MACE-MPA-0 (machine-learned potential) gives SrCaSn2O6 (P4/mmm) an enthalpy of formation of -2.28 eV per atom. LDA predicts that Sn4Ge2Se3Te3 (P2/m) has an enthalpy of formation of -0.23 eV per atom. PET-MAD-S 1.6 (machine-learned potential) predicts that Sb2B2P3As (P3m1) has an enthalpy of formation of 0.06 eV per atom. PBEsol predicts that K3Tl3H4F2 (C2) has an enthalpy of formation of -0.67 eV per atom. r²SCAN+D3(BJ) gives C7H4BrNS (P21) an enthalpy of formation of 0.02 eV per atom. PBEsol predicts that W2Si3C5 (Imm2) has an enthalpy of formation of 0.36 eV per atom. OFR2 gives ZrPdGe4 (P2/m) (remark: doubtful: it includes the strain energy of another functional's geometry) an enthalpy of formation of -0.08 eV per atom. r2SCAN gives Ni6AlS2 (I4mm) an enthalpy of formation of -0.43 eV per atom. HSE06+D3(BJ) gives ZrHf2Se6 (P-31m) (remark: doubtful: it includes the strain energy of another functional's geometry) an enthalpy of formation of -1.53 eV per atom. MACE-MPA-0 (machine-learned potential) gives Hf3Ni4 (I4/mmm) an enthalpy of formation of -0.38 eV per atom. r2SCAN predicts that TaSn2 (Fddd) has an enthalpy of formation of 0.01 eV per atom. HSE06 predicts that K4Au4SnGe (C2) (remark: doubtful: it includes the strain energy of another functional's geometry) has an enthalpy of formation of -0.24 eV per atom. PBEsol gives NiTiO3 (R3) (remark: doubtful: the cell isn't fully relaxed) an enthalpy of formation of -2.13 eV per atom. When NiTiO3 (R-3) is measured, the formation enthalpy is -1202.4 kJ/mol (298 K). r2SCAN gives LaZnSb (P63/mmc) an enthalpy of formation of -0.84 eV per atom. HSE06+D3(BJ) gives SbPTe (P4/nmm) an enthalpy of formation of 0.27 eV per atom. PBEsol gives SrZnAsH (R-3m) an enthalpy of formation of -0.70 eV per atom.